| formula | space group | system | functional | result | experiment |
|---|---|---|---|---|---|
| Ga4As2S3 | Cmc21 | wavelength: 266, thickness: 1200, diameter: 40, bias: 3, gap: HSE06, bands: semilocal | HSE06, with r²SCAN's spin-orbit correction | theoretical band gap energy E_g of the photodiode material 2.71 eV | - |
| 4H-zinc(II) sulfide | - | - | DFT-HSE06 | theoretical E_g 3.4 eV | band gap = 3.85 eV (4H) |
| Ni2SrBa6O9 | I4mm | - | r²SCAN+U, with PBEsol+U's ε∞ | max. Gamma-point phonon frequency (incl. LO/TO splitting) 581 cm⁻¹; width of the range with a negative dielectric constant within the 30–330 cm⁻¹ window 139 cm⁻¹ | - |
| Sc2Mg2LiAsS4 | C2/m | - | r²SCAN+rVV10 | theoretical direct band gap 0.63 eV | - |
| iron thiogermanate (Fe2GeS4) | P-42m | (100) slab | DFT-r2SCAN | ionization potential (IP) 5.5 eV | - |
| Sn2GaTa5 | I4/mcm | - | Meep, on r²SCAN | contrast for dense lines and spaces on the mask 98.0 %; mask's best-focus shift between two pitches 5.6 nm | - |
| SrSe3 | P4/n | - | r²SCAN+rVV10 | D_calc 5.24 g cm⁻³; ΔE vs. competing phases 50 meV/atom; cohesive energy 3.66 eV atom⁻¹ | - |
| Ca2Si5N8 | Cc | - | DFT-r2SCAN | atomic volume 12 Å^3/atom | - |
| IrMn7O16 | Cmmm | - | r²SCAN+U | D_calc 6.05 g cm⁻³; ΔE vs. competing phases 14 meV/atom; electronic DOS g(E_F) 0.10 per eV per atom | - |
| Y2Sr2NaAsS4 | C2/m | - | DFT-r2SCAN | atomic volume 25 Å^3/atom | - |
| Al4SiO8 | P-4m2 | - | DFT-r2SCAN | shear modulus G 141 GPa; Young's modulus E 347 GPa | - |
| IrCo4Fe | P4/mmm | - | r²SCAN, at 300 K with vibrations | vibrationally corrected r²SCAN volume at room temperature 11.92 Å^3/atom | - |